As2STe2 [R-3m]
functional: r2SCAN+rVV10
ΔE_f: -0.06 eV/atom

HgSnBi2 [I-42d, no. 122]
functional: HSE06
remark: doubtful: it includes the strain energy of another functional's geometry
ΔE_f: 0.09 eV/atom

Ru3Ni [P4/mmm, no. 123]
functional: HSE06
remark: doubtful: it includes the strain energy of another functional's geometry
ΔE_f: 0.25 eV/atom

Cd5MgTe5S [Cm, no. 8]
functional: PBEsol
ΔE_f: -0.38 eV/atom

GeS [Imm2, no. 44]
functional: PET-MAD-S 1.6 (machine-learned potential)
remark: doubtful: it includes the strain energy of another functional's geometry
ΔE_f: -0.24 eV/atom
experiment: GeS (Pnma): formation enthalpy -17 kcal/mol, or -0.369 eV/atom (298 K)

Zr3WSe8 [R-3m, no. 166]
functional: rVV10
ΔE_f: -0.98 eV/atom

Ni6PdCo [P4/mmm, no. 123]
functional: r2SCAN
remark: doubtful: it includes the strain energy of another functional's geometry
ΔE_f: 0.02 eV/atom

TaSnS2Se2 [P-3m1]
functional: r2SCAN+rVV10
ΔE_f: -0.73 eV/atom

TaNi3AlGa [Pmmm]
functional: r2SCAN
ΔE_f: -0.43 eV/atom

Be4CdSe5 [P3m1, no. 156]
functional: SevenNet-0 (machine-learned potential)
ΔE_f: -0.70 eV/atom

MgIn2GeN4 [Pmm2]
functional: r2SCAN
ΔE_f: -0.13 eV/atom

SiW2AlC2 [P6_3/mmc, no. 194]
functional: HSE06
remark: doubtful: it includes the strain energy of another functional's geometry
ΔE_f: 0.22 eV/atom

ScS2 [P2_1/c, no. 14]
functional: PBEsol
ΔE_f: -1.59 eV/atom

Zr2AgAuCd4 [Amm2, no. 38]
functional: PBEsol
ΔE_f: -0.19 eV/atom

HfGeW2Si2 [Amm2, no. 38]
functional: r2SCAN
ΔE_f: 0.10 eV/atom

Nb3VCr2Co2 [Cmcm, no. 63]
functional: PBEsol
ΔE_f: -0.04 eV/atom